Calculations on triclinic Hg5ZnCd2S6Se2 [No. 1] with MACE-MPA-0 (machine-learned potential) yield a formation energy of -0.3 eV/atom. Calculations on monoclinic Hf5SSe8Te [No. 8] with r2SCAN+D3(BJ) yield a formation energy of -1.5 eV/atom. With MS-B86bl, we obtain for orthorhombic TiCoAs (titanium cobalt arsenide) [No. 62] (remark: doubtful: it includes the strain energy of another functional's geometry) a formation energy of -0.8 eV/atom. With AM05, we obtain for monoclinic SrScAgTe3 (strontium scandium silver telluride) [No. 11] (remark: doubtful: it includes the strain energy of another functional's geometry) a formation energy of -1.1 eV/atom. With r2SCAN+rVV10, we obtain for orthorhombic La6PtZn5 intermetallic [No. 65] (remark: doubtful: it includes the strain energy of another functional's geometry) a formation energy of -0.5 eV/atom. With HSE06 hybrid DFT, we obtain for Hf3Ta3Ir10 [P2/m] (remark: doubtful: it includes the strain energy of another functional's geometry) a formation energy of -0.9 eV/atom. With PET-OMat-S (machine-learned potential), we obtain for tetragonal Ga3B4P7 [No. 119] a formation energy of -0.2 eV/atom. With r2SCAN+SOC, we obtain for orthorhombic HfTi2Sb (hafnium titanium antimonide) [No. 63] (remark: doubtful: it includes the strain energy of another functional's geometry) a formation energy of -0.5 eV/atom. Calculations on tetragonal Ag4Cl2IBr [No. 82] with r2SCAN meta-GGA yield a formation energy of -0.5 eV/atom. With DFT (PBEsol), we obtain for cubic Sn4Cu4Pt3NiSc4 [No. 215] a formation energy of -0.7 eV/atom. With BEEF-vdW, we obtain for monoclinic SnSiGe2Se8 [No. 5] a formation energy of -0.3 eV/atom. Calculations on tetragonal Mg5Sc4 intermetallic [No. 139] with OFR2 (remark: doubtful: it includes the strain energy of another functional's geometry) yield a formation energy of 0.0 eV/atom. Calculations on Mn4AlSnC2 [P-6m2] with HSE06 hybrid DFT (remark: not the ground state; doubtful: it includes the strain energy of another functional's geometry) yield a formation energy of 0.4 eV/atom. Calculations on orthorhombic TlKS (thallium potassium sulfide) [No. 62] with SevenNet-l3i5 (machine-learned potential) yield a formation energy of -0.8 eV/atom. With DFT (PBEsol), we obtain for rhombohedral Ta5WTiC7 (tantalum tungsten titanium carbide) [No. 160] a formation energy of -0.6 eV/atom. With MACE-MPA-0 (machine-learned potential), we obtain for orthorhombic BaRu2O6 (barium ruthenium oxide) [No. 55] a formation energy of -1.5 eV/atom.